DFT results

A Bi-for-Sc substitution (BiSc) in Sc2AsSe (#194) (25% Bi) was studied in PBEsol, where its density of states within about 0.4 eV of the Fermi level equals 0.509 states/eV per atom.
Within r²SCAN+rVV10, a neutral vacant Al site (VAl) (9-fold site) in CoAl5 (#140) (24-atom cell) is found to have a density of states within about 0.4 eV of the Fermi level of 0.330 states/eV per atom.
Within AM05, Ca3Ag2Ga (#123) is found to have a density of states within about 0.4 eV of the Fermi level of 0.593 states/eV per atom.
Within r2SCAN, Y2Rh3Cu (#166) is found to have a density of states within about 0.4 eV of the Fermi level of 0.694 states/eV per atom.
A neutral vacant Zn site (VZn) in ZrZn3 (#194) (24-atom cell) was studied in r²SCAN+SOC, where its density of states within about 0.4 eV of the Fermi level equals 0.417 states/eV per atom.
Within r2SCAN, Sn substituting for Al in YAu2Al3 (P6/mmm) (1 in 18) is found to have a density of states within about 0.4 eV of the Fermi level of 0.278 states/eV per atom.
Within r²SCAN+SOC, RuCu8Al3 (#156) is found to have a density of states within about 0.4 eV of the Fermi level of 0.346 states/eV per atom.
Within HISS, the neutral Sn self-interstitial (Sn_i) in Sr5Pd2Sn (#69) (32-atom cell) (remark: doubtful: a label or description may not fit the structure that was computed) is found to have a density of states within about 0.4 eV of the Fermi level of 0.429 states/eV per atom.
Within r²SCAN+D3(BJ)+SOC, a neutral Se vacancy (4-fold site) in YSnSe2O (P4/nmm) (30-atom cell) is found to have a density of states within about 0.4 eV of the Fermi level of 0.146 states/eV per atom.
ordered In0.5Ga0.5P0.5Sb0.5 (#156) was studied in PBEsol, where its density of states within about 0.4 eV of the Fermi level equals 0.197 states/eV per atom.
Within HISS, a Cl-for-O substitution (ClO) (next to 2 Ti) in Sr3NbTi2O9 (#164) (1 in 27) is found to have a density of states within about 0.4 eV of the Fermi level of 0.186 states/eV per atom.
A neutral Rh-on-Ti antisite defect (RhTi) in MgTi2Rh3 (#123) (24-atom cell) was studied in HSE06, where its density of states within about 0.4 eV of the Fermi level equals 0.420 states/eV per atom.
The neutral B interstitial (B_i) in Ta3W2Mo3 (#166) (32-atom cell) was studied in HISS, where its density of states within about 0.4 eV of the Fermi level equals 0.436 states/eV per atom.
PaP2 (P4/nmm) was studied in PBEsol, where its density of states within about 0.4 eV of the Fermi level equals 0.667 states/eV per atom.
Te substituting for Cl (site 1 of 3) in Ru2Cl5Br (Amm2) (1 in 20) was studied in rVV10, where its density of states within about 0.4 eV of the Fermi level equals 0.726 states/eV per atom.
GaPtAg6 (#123) was studied in PBEsol, where its density of states within about 0.4 eV of the Fermi level equals 0.301 states/eV per atom and its energy of mixing from PtAg3 and GaAg3 in the Pm-3m structure equals -15.82 meV/atom.
An Ir-for-Ru substitution (IrRu) (site 4 of 4) in ordered Ta0.5Nb0.5Ru2Rh (#25) (1 in 16) was studied in r2SCAN, where its density of states within about 0.4 eV of the Fermi level equals 0.882 states/eV per atom.
A neutral S-on-Se antisite defect (S_Se) in MoVS3Se (#25) (24-atom cell) was studied in HSE03, where its density of states within about 0.4 eV of the Fermi level equals 0.362 states/eV per atom.
Within GAM, a C-for-Si substitution (CSi) in nickel monosilicide (NiSi) (#59) (1 in 16) (remark: doubtful: it relaxed to a cell whose proportions differ from the given one's by over 8%) is found to have a density of states within about 0.4 eV of the Fermi level of 0.281 states/eV per atom.
Within LAK, hexagonal ditantalum nitride (#162) is found to have a density of states within about 0.4 eV of the Fermi level of 0.333 states/eV per atom.
Within r2SCAN, a neutral Zn-on-Pd antisite defect (ZnPd) in Zr2PdZn2 (#127) (30-atom cell) is found to have a density of states within about 0.4 eV of the Fermi level of 0.693 states/eV per atom.
Within r2SCAN, a Mg-for-Ni substitution (MgNi) in Ni2InO4 (#141) (1 in 8) is found to have a density of states within about 0.4 eV of the Fermi level of 0.277 states/eV per atom, a spin polarisation near the Fermi level of 94.52 %, a net spin moment of the cell of 10 μB and a largest spin moment on one atom of 1.558 μB.
Within PBEsol, FeB (P-6m2) is found to have a density of states within about 0.4 eV of the Fermi level of 0.518 states/eV per atom.
A neutral Ni vacancy (7-fold site) in ZrNi3Ge2 (P63/mmc) (36-atom cell) was studied in HSE06, where its density of states within about 0.4 eV of the Fermi level equals 0.460 states/eV per atom.